Simulation summary

| Compound | System | Method | Remark | Result |
|---|---|---|---|---|
| a-InGaZnO (In:Ga:Zn = 5:1:3) | O atom (of a hydroxyl; neighbours In at 2.24 Å (which has 5 O), In at 2.25 Å (6 O), In at 2.26 Å (5 O); H at 1.023 Å; 1.02 Å from the defect) at an O vacancy holding two H (charge +2; as one H on metal and a hydroxyl; the missing O was bonded to 2 In and 2 Zn; nearest metals In at 1.9 Å, Zn at 2.1 Å, Zn at 2.2 Å, In at 2.6 Å and Zn at 3.7 Å) | r²SCAN | such values missed their lab check; a learned potential made the glass | NQCC C_Q for ¹⁷O -3.16 MHz; electric field gradient asymmetry parameter 0.76 |
| non-crystalline In-Zn oxide of metal composition In:Zn = 2:1 | O atom (bonded to 3 In and 1 Zn at 1.94 to 2.33 Å), defect-free quenched configuration #3 | LAK on r2SCAN geometries | such values missed their lab check; a learned potential made the glass; the sign means little, as η is near 1 | NQCC C_Q for ¹⁷O -1.99 MHz |
| a-InGaZnO (In:Ga:Zn = 5:1:6) | O atom (bonded to 1 In and 2 Zn at 1.88 to 2.12 Å), defect-free quenched configuration #6 | LAK on r2SCAN geometries | such values missed their lab check; a learned potential made the glass | NQCC C_Q for ¹⁷O 3.24 MHz |
| amorphous In-Ga-Zn oxide (In:Ga:Zn = 10:1:1) | O atom (bonded to 3 In; to 4 In without the defect; 1.77 Å from the defect) at an O vacancy (charge +2; the missing O was bonded to 2 In and 1 Ga; nearest metals Ga at 2.1 Å, In at 2.4 Å, In at 2.4 Å, Zn at 2.9 Å and In at 3.5 Å) | LAK on r2SCAN geometries | such values missed their lab check; a learned potential made the glass | NQCC C_Q for ¹⁷O 3.74 MHz |
| a-InGaZnO (In:Ga:Zn = 2:1:3) | O atom (bonded to 1 In, 1 Ga and 1 Zn; 3.79 Å from the defect) (the lower in coupling of 2 such) at interstitial H (charge +1; as a hydroxyl; nearest metals Zn at 2.5 Å, Zn at 2.5 Å, Zn at 2.6 Å, In at 2.7 Å and In at 3.2 Å) | LAK on r2SCAN geometries | such values missed their lab check; a learned potential made the glass; includes a lasting rearrangement of the glass | NQCC C_Q for ¹⁷O 4.43 MHz |
| amorphous In-Zn oxide (In:Zn = 1:3) | O atom (bonded to 4 Zn; 2.91 Å from the defect) at interstitial H (charge -1; as a hydroxyl; nearest metals Zn at 2.5 Å, In at 2.5 Å, Zn at 2.6 Å, In at 2.7 Å and Zn at 2.7 Å) | r²SCAN | such values missed their lab check; a learned potential made the glass; it may ionize in a larger cell; metals trap two of the electrons, and in HSE06 such forms are almost never as stable as charge +1 | NQCC C_Q for ¹⁷O 2.74 MHz; electric field gradient asymmetry parameter 0.16 |
| non-crystalline In-Zn oxide of metal composition In:Zn = 1:2 | O atom (bonded to 2 In and 2 Zn at 1.98 to 2.22 Å) (the higher in coupling of 2 such), defect-free quenched configuration #7 | r2SCAN with semicore states | such values missed their lab check; a learned potential made the glass | NQCC C_Q for ¹⁷O 2.73 MHz |
| a-InGaZnO (In:Ga:Zn = 1:3:6) | O atom (bonded to 2 Ga and 1 Zn; 2.99 Å from the defect) at an O vacancy (charge +2; the missing O was bonded to 1 Ga and 2 Zn; nearest metals Zn at 2.3 Å, Zn at 2.4 Å, Zn at 2.9 Å, Ga at 3.0 Å and Ga at 3.1 Å) | HSE06 on r2SCAN geometries | such values missed their lab check; a learned potential made the glass; includes a lasting rearrangement of the glass | NQCC C_Q for ¹⁷O 4.83 MHz |
| amorphous In-Ga oxide (In:Ga = 1:1) | O atom (bonded to 3 In and 1 Ga; 3.42 Å from the defect) at interstitial H (charge -1; as a hydroxyl; nearest metals Ga at 2.3 Å, Ga at 2.6 Å, In at 2.6 Å, In at 2.9 Å and Ga at 3.1 Å) | r²SCAN | such values missed their lab check; a learned potential made the glass; metals trap two of the electrons, and in HSE06 such forms are almost never as stable as charge +1; includes a lasting rearrangement of the glass | NQCC C_Q for ¹⁷O 1.66 MHz; electric field gradient asymmetry parameter 0.66 |
| non-crystalline Ga-Zn oxide of metal composition Ga:Zn = 5:1 | O atom (bonded to 4 Ga; 3.65 Å from the defect) at interstitial H (charge +1; as a hydroxyl; nearest metals Ga at 2.3 Å, Ga at 2.8 Å, Ga at 2.9 Å, Zn at 2.9 Å and Ga at 3.1 Å) | HSE06 on r2SCAN geometries | such values missed their lab check; a learned potential made the glass | NQCC C_Q for ¹⁷O 3.42 MHz |
| non-crystalline Ga-Zn oxide of metal composition Ga:Zn = 2:1 | O atom (bonded to 2 Ga; 3.70 Å from the defect) at an O vacancy (charge +2; the missing O was bonded to 2 Ga and 1 Zn; nearest metals Ga at 1.8 Å, Zn at 2.3 Å, Ga at 2.4 Å, Ga at 3.1 Å and Ga at 3.1 Å) | r²SCAN | such values missed their lab check; a learned potential made the glass | NQCC C_Q for ¹⁷O -5.49 MHz; electric field gradient asymmetry parameter 0.50 |
| amorphous InGaZnO4 | O atom (neighbours Ga at 1.83 Å (which has 4 O), Zn at 2.01 Å (4 O), In at 2.11 Å (4 O); 2.61 Å from the defect) at an O vacancy holding one H (charge -1; as H on metal; the missing O was bonded to 1 In, 1 Ga and 1 Zn; nearest metals Ga at 1.7 Å, Zn at 1.7 Å, In at 2.4 Å, Ga at 2.6 Å and In at 2.9 Å) | r²SCAN | such values missed their lab check; a learned potential made the glass; it may ionize in a larger cell; metals trap two of the electrons, and in HSE06 such forms are almost never as stable as charge +1 | NQCC C_Q for ¹⁷O 4.79 MHz; electric field gradient asymmetry parameter 0.36 |
| amorphous Ga-Zn oxide (Ga:Zn = 1:2) | O atom (neighbours Ga at 1.84 Å (which has 4 O), Zn at 1.92 Å (4 O), Zn at 2.15 Å (4 O), Zn at 2.32 Å (4 O); 2.53 Å from the defect) at an O vacancy holding one H (charge +1; as H on metal; the missing O was bonded to 4 Zn; nearest metals Zn at 1.7 Å, Zn at 2.0 Å, Zn at 2.2 Å, Zn at 2.7 Å and Zn at 3.2 Å) | LAK on r2SCAN geometries | such values missed their lab check; a learned potential made the glass; the sign means little, as η is near 1 | NQCC C_Q for ¹⁷O 2.63 MHz; electric field gradient asymmetry parameter 0.99 |
| amorphous In-Ga oxide (In:Ga = 1:2) | O atom (bonded to 1 In and 2 Ga at 1.82 to 2.12 Å) (the lower in coupling of 2 such), defect-free, quenched sample 6 | r2SCAN with semicore states | such values missed their lab check; a learned potential made the glass | NQCC C_Q for ¹⁷O 5.05 MHz |
| non-crystalline In-Zn oxide of metal composition In:Zn = 5:1 | O atom (bonded to 4 In; 2.32 Å from the defect) at an O vacancy (charge +2; the missing O was bonded to 4 In; nearest metals In at 1.8 Å, In at 2.4 Å, In at 2.9 Å, In at 3.0 Å and Zn at 3.2 Å) | HSE06 on r2SCAN geometries | such values missed their lab check; a learned potential made the glass | NQCC C_Q for ¹⁷O -3.44 MHz |
| a-InGaZnO (In:Ga:Zn = 2:1:2) | O atom (bonded to 1 In, 1 Ga and 2 Zn; to 1 In and 2 Zn without the defect; 3.12 Å from the defect) at interstitial H (charge +1; as a hydroxyl; nearest metals Zn at 2.5 Å, Zn at 2.6 Å, In at 2.8 Å, In at 2.8 Å and In at 3.2 Å) | r²SCAN | such values missed their lab check; a learned potential made the glass; includes a lasting rearrangement of the glass | NQCC C_Q for ¹⁷O -2.79 MHz; electric field gradient asymmetry parameter 0.68 |
| a-InGaZnO (In:Ga:Zn = 3:1:1) | O atom (of a hydroxyl; neighbours In at 2.17 Å (which has 5 O), In at 2.37 Å (6 O), In at 2.55 Å (6 O); H at 0.993 Å; 0.99 Å from the defect) at interstitial H (charge +1; as a hydroxyl; nearest metals In at 2.4 Å, Zn at 2.6 Å, In at 2.6 Å, In at 2.9 Å and Ga at 3.0 Å) | r²SCAN | such values missed their lab check; a learned potential made the glass | NQCC C_Q for ¹⁷O 5.40 MHz; electric field gradient asymmetry parameter 0.71 |
| a-InGaZnO (In:Ga:Zn = 1:1:4) | O atom (bonded to 2 Ga and 1 Zn; 3.82 Å from the defect) at an O vacancy with one H 4.2 Å away (charge -1; as H on metal; the missing O was bonded to 1 In and 3 Zn; the metals nearest to the vacant site are Ga at 1.5 Å, In at 1.8 Å, Zn at 2.5 Å, Zn at 2.6 Å and Zn at 3.3 Å) | HSE06 on r2SCAN geometries | such values missed their lab check; a learned potential made the glass; metals trap two of the electrons, and in HSE06 such forms are almost never as stable as charge +1 | NQCC C_Q for ¹⁷O 5.65 MHz |
| a-InGaZnO (In:Ga:Zn = 2:3:1) | O atom (bonded to 2 In, 1 Ga and 1 Zn; 3.17 Å from the defect) at an O vacancy with one H 4.2 Å away (charge -1; as H on metal; the missing O was bonded to 2 In and 2 Ga; the metals nearest to the vacant site are In at 1.6 Å, Zn at 1.8 Å, Ga at 1.9 Å, Ga at 3.1 Å and Ga at 3.6 Å) | r²SCAN | such values missed their lab check; a learned potential made the glass; it may ionize in a larger cell; metals trap two of the electrons, and in HSE06 such forms are almost never as stable as charge +1 | NQCC C_Q for ¹⁷O -2.54 MHz; electric field gradient asymmetry parameter 0.69 |
| amorphous Ga-Zn oxide (Ga:Zn = 1:5) | O atom (bonded to 1 Ga and 2 Zn; 3.01 Å from the defect) at an O vacancy (charge 0; the missing O was bonded to 1 Ga and 2 Zn; nearest metals Zn at 1.6 Å, Zn at 1.6 Å, Ga at 1.6 Å, Zn at 3.2 Å and Zn at 3.4 Å) | LAK on r2SCAN geometries | such values missed their lab check; a learned potential made the glass; the sign means little, as η is near 1 | NQCC C_Q for ¹⁷O 4.26 MHz |
| non-crystalline In-Ga oxide of metal composition In:Ga = 1:5 | O atom (bonded to 3 Ga; 3.39 Å from the defect) at interstitial H (charge -1; as a hydroxyl; nearest metals Ga at 2.2 Å, Ga at 2.4 Å, In at 2.7 Å, In at 3.0 Å and Ga at 3.2 Å) | r²SCAN | such values missed their lab check; a learned potential made the glass; metals trap two of the electrons, and in HSE06 such forms are almost never as stable as charge +1; includes a lasting rearrangement of the glass | NQCC C_Q for ¹⁷O 5.37 MHz; electric field gradient asymmetry parameter 0.22 |
| non-crystalline In-Zn oxide of metal composition In:Zn = 1:1 | O atom (bonded to 3 In and 1 Zn; 3.03 Å from the defect) at an O vacancy holding one H (charge -1; as H on metal; the missing O was bonded to 1 In and 2 Zn; nearest metals Zn at 1.7 Å, In at 1.9 Å, Zn at 2.0 Å, Zn at 3.1 Å and Zn at 3.4 Å) | HSE06 on r2SCAN geometries | such values missed their lab check; a learned potential made the glass; it may ionize in a larger cell; metals trap two of the electrons, and in HSE06 such forms are almost never as stable as charge +1 | NQCC C_Q for ¹⁷O -2.38 MHz |
| non-crystalline Ga-Zn oxide of metal composition Ga:Zn = 1:1 | O atom (bonded to 2 Ga and 1 Zn at 1.81 to 2.01 Å), defect-free quenched configuration #4 | r2SCAN with semicore states | such values missed their lab check; a learned potential made the glass; the sign means little, as η is near 1 | NQCC C_Q for ¹⁷O 4.94 MHz |
| non-crystalline In-Ga oxide of metal composition In:Ga = 3:1 | O atom (bonded to 4 In; 3.95 Å from the defect) at an O vacancy holding two H (charge +2; as one H on metal and a hydroxyl; the missing O was bonded to 2 In and 2 Ga; nearest metals Ga at 1.8 Å, In at 2.4 Å, Ga at 2.4 Å, In at 2.4 Å and Ga at 3.4 Å) | r²SCAN | such values missed their lab check; a learned potential made the glass | NQCC C_Q for ¹⁷O -2.35 MHz; electric field gradient asymmetry parameter 0.09 |